First-principles data

CuPbF$_6$ in R-3 / r²SCAN / atomic volume 13.9 Å^3/atom
Ni9ZnBi2 in P4/mmm / WC / density of states within about 0.4 eV of the Fermi energy 0.858 states/eV per atom / spin polarization P close to the Fermi level -6.75 % / largest on-site spin moment 0.184 μB
CaIrSiSn in Cmc2$_1$, under 2 GPa pressure / GGA-PBEsol / density of states within about 0.2 eV of the Fermi energy 0.308 states/eV per atom
PNO$_2$F$_6$ in C2/m / r2SCAN+D3(BJ) / density 2.796 g/cc / average nearest-neighbour interatomic distance 1.472 angstrom / lattice angle β of the conventional cell 91.23 degrees / d$_{min}$(F–first shell) 1.611 angstrom / longest F bond length in the first coordination shell 1.622 angstrom
La$_5$Ag$_4$Cd in P4/mmm, ε$_{biax}$ = +2% in the (001) plane / r²SCAN / atomic volume 28.7 Å^3/atom
Sr$_2$Mn$_4$Si$_3$Ge in Amm2, under 4 GPa pressure / BEEF-vdW / theoretical bandgap energy 0.00 eV
indium gallium aluminum antimonide (InGaAl2Sb4) in P222, #16, +3.38% shear strain between [010] and [100] / WC / density of states within about 0.2 eV of the Fermi energy 0.375 states/eV per atom
cyclohexasulfur (sulphur), -2.25% biaxial (11-20) strain at constant perpendicular cell length / r2SCAN+D3(BJ) / E$_{onset}$ (α = 10 μm⁻¹) 3.102 eV / R at 589 nm 22.77 % / index of refraction at 589 nm 2.825 / extinction coefficient k at 589 nm 0.002 / index of refraction at 193 nm 1.493 / extinction coefficient k at 193 nm 1.369; vs experimental value: unstrained S (Fddd): refractive index 2.038 (native sulphur)